Computed values

ZnBi2Te4, sheet, +2.4% biaxial strain in its plane / LDA / directional harmonic mean hole mass ⟨1/m_h*⟩⁻¹: 0.378 mₑ / energy difference ΔE with respect to the unstrained lattice: 8.010 meV atom⁻¹ / mean in-plane stress (σ_xx + σ_yy)/2 (negative in compression): 2.270 N/m
LiAuSe (lithium gold selenide) in P6₃/mmc, No. 194 / PBEsol / mean atomic volume: 19.4 Å^3/atom